DFT results

At the HSE06 level, W2MoVTe8 [No. 156] (remark: doubtful: the moment doesn't fit the electron count, so bands are partly filled on this k-mesh) shows a theoretical E_gap (HOMO-LUMO) of 0.000 eV and a maximum local spin moment of 1.829 Bohr magnetons.